First-principles data

isolated slab with 4 metal-atom layers built from bulk P42/nmc ZrO2 in the (001) orientation, hkl in the 3.6 × 3.6 × 5.2 Å cell setting, 2 H2O/26 Å² adsorbed on each face by HSE06 on r2SCAN+rVV10 geometries (remark: not checked against measurements; it may have no barrier to the lower form; sensitive to the arrangement of H; only metastable; the k-mesh can miss a band edge) -> bulk-referenced electron affinity (average of the two surfaces) 0.34 eV
unsupported 8-cation-layer (011) slab cleaved from ferroelectric o-HfO2 (Pca21), polar axis: c, cell area: 37 Å², adsorbed H2O: 4 per face, H⁺ moved from positive to negative face: 1 by r2SCAN+rVV10 (remark: not checked against measurements; some molecules are loosely bound and turn easily; sensitive to the arrangement of H; the k-mesh can miss a band edge) -> electron affinity from the bulk CBM at the negative polar surface 1.30 eV
m-Hf0.5Zr0.5O2 (001) slab in vacuum (P21/c, 6 cation layers), Hf/Zr in alternate layers, double-sided adsorption, 2 HF per side, cell area 27 Å² by r2SCAN+rVV10 (remark: not checked against measurements; sensitive to the arrangement of H; the k-mesh can miss a band edge) -> E_vac − E_CBM(bulk) at the face with the lower vacuum level 3.12 eV
free-standing β-Ga2O3 (001) slab (C2/m phase) with 6 cation layers, indexed with a = 12.2 Å, b = 3.0 Å, c = 5.8 Å, clean slab biaxially strained by -2% by one-shot HSE06 on r2SCAN+rVV10 orbitals and geometries (remark: not checked against measurements; the k-mesh can miss a band edge) -> bulk-referenced electron affinity (average of the two surfaces) 6.38 eV
unsupported 6-cation-layer slab model of the (111) surface of cubic fluorite CeO2 (Fm-3m), unpassivated slab, 1×2 in-plane supercell, 2 Gd in place of Ce and 1 missing O per 102 Å², dopants in the second cation plane by one-shot HSE06 on r2SCAN+rVV10 orbitals and geometries (remark: not checked against measurements; one-shot gaps come out too wide in this compound; the k-mesh can miss a band edge; 4f levels left out) -> electron affinity of the surface near the dopants 2.46 eV, electron affinity of the far surface 2.91 eV, calculated band gap (counting any surface states) 4.28 eV
unsupported 6-cation-layer slab model of the (111) surface of cubic fluorite CeO2 (Fm-3m), unpassivated slab, 1×2 in-plane supercell, 2 Y in place of Ce and 1 missing O per 102 Å², dopants in the second cation plane by one-shot HSE06 on r2SCAN+rVV10 orbitals and geometries (remark: not checked against measurements; one-shot gaps come out too wide in this compound; the k-mesh can miss a band edge) -> electron affinity of the surface near the dopants 2.46 eV, electron affinity of the far surface 2.90 eV, calculated band gap (counting any surface states) 4.28 eV
unsupported (110) slab of rutile GeO2 (space group P42/mnm) containing 6 cation layers, adsorbate-free (2 × 1) surface unit cell by one-shot HSE06 on r2SCAN+rVV10 orbitals and geometries (remark: not checked against measurements; the k-mesh can miss a band edge) -> bulk-referenced electron affinity (average of the two surfaces) 5.71 eV
unsupported (110) slab of rutile TiO2 (space group P42/mnm) containing 6 cation layers, 2×1 cell, bare, La–F codoped (1 La for Ti, 1 F for O) per 38 Å² cell, dopants in the middle layers by one-shot HSE06 on r2SCAN+rVV10 orbitals and geometries (remark: not checked against measurements; one-shot gaps come out too wide in this compound; the k-mesh can miss a band edge) -> electron affinity (E_vac − EC), higher-E_vac face 5.59 eV, electron affinity Eea of the termination with the lower vacuum energy 4.05 eV, calculated band gap (counting any surface states) 2.85 eV